Calculated properties

| Crystal | Space group | Theory | Volume [Å³ per atom] |
|---|---|---|---|
| Ba₂CaS₃ | Immm, No. 71 | r2SCAN | 29.8 |